Calculated properties

Crystal	Space group	Functional	Valence band effective density of states Nv at 300 K [cm^-3]	E(VB) − E(VB−1) in the spin channel of the valence-band maximum [eV]	Energy offset to the valence-band maximum of the other spin channel [eV]
HgU2I6	P-31m, #162	r2SCAN+rVV10	6.9e+20	0.00	0.66
C32H28Cl4CuN6O2	P-1, #2	r2SCAN+rVV10	3.1e+20	0.18	0.22